Sr2Rh3Ga [R-3m] / r2SCAN / colour CIELAB (L*) 81 / colour CIELAB (a*) -3 / colour CIELAB (b*) 7 / colour CIELAB (C*) 8
Mg$_4$NSb$_2$ [I4/mmm, no. 139] / r2SCAN / colour CIELAB (L*) 55 / colour CIELAB (a*) -1 / colour CIELAB (b*) -14 / colour CIELAB (C*) 14
Fe$_5$HfTi$_4$ [P4/mmm, no. 123] / r2SCAN / colour CIELAB (L*) 81 / colour CIELAB (a*) 1 / colour CIELAB (b*) -1 / colour CIELAB (C*) 2
Ga$_4$InMg$_5$ [P4/mmm, no. 123] / r2SCAN / colour CIELAB (L*) 88 / colour CIELAB (a*) 23 / colour CIELAB (b*) 3 / colour CIELAB (C*) 23
Ag$_2$Ca$_3$Sn [P-3m1, no. 164] / r2SCAN / colour CIELAB (L*) 75 / colour CIELAB (a*) 8 / colour CIELAB (b*) 3 / colour CIELAB (C*) 8
BiLa$_3$NP [P2$_1$/m, no. 11] / r2SCAN+rVV10 / colour CIELAB (L*) 66 / colour CIELAB (a*) 0.00 / colour CIELAB (b*) 1 / colour CIELAB (C*) 1
In$_4$NiPd [I4/mcm, no. 140] / r2SCAN / colour CIELAB (L*) 80 / colour CIELAB (a*) 2 / colour CIELAB (b*) -5 / colour CIELAB (C*) 5
InPd$_4$Ta [C2/m, no. 12] / r2SCAN / colour CIELAB (L*) 78 / colour CIELAB (a*) 0.00 / colour CIELAB (b*) 2 / colour CIELAB (C*) 2
IrMnPtTa [Pmmm, no. 47] / r2SCAN / colour CIELAB (L*) 79 / colour CIELAB (a*) -2 / colour CIELAB (b*) -3 / colour CIELAB (C*) 4
IrSb$_2$Sr [Cmcm, no. 63] / r2SCAN+rVV10 / colour CIELAB (L*) 71 / colour CIELAB (a*) -1 / colour CIELAB (b*) 1 / colour CIELAB (C*) 1
Ga$_7$La$_2$Ni [P4mm, no. 99] / r2SCAN / colour CIELAB (L*) 81 / colour CIELAB (a*) 0.00 / colour CIELAB (b*) 2 / colour CIELAB (C*) 2
rock-salt manganese mononitride [Fm-3m, no. 225] / r2SCAN / colour CIELAB (L*) 78 / colour CIELAB (a*) 7 / colour CIELAB (b*) 14 / colour CIELAB (C*) 16